{"formula": "rhombohedral AsCl6Ga", "sg": "No. 148", "xc": "PBEsol", "elastic constant C33 [GPa]": 74.86, "elastic constant C44 [GPa]": 31.92, "Poisson's ratio (Hill average)": 0.214, "longitudinal speed of sound in a polycrystal [km/s]": 4.383, "transverse speed of sound in a polycrystal [km/s]": 2.644, "elastic Debye temperature [K]": 309.9}
{"formula": "Rh4Ir2In2BC", "sg": "I4/mmm", "xc": "PBEsol", "elastic constant C33 [GPa]": 470.4, "elastic constant C44 [GPa]": 78.50, "Poisson's ratio (Hill average)": 0.331, "longitudinal speed of sound in a polycrystal [km/s]": 5.361, "transverse speed of sound in a polycrystal [km/s]": 2.695, "elastic Debye temperature [K]": 376.2}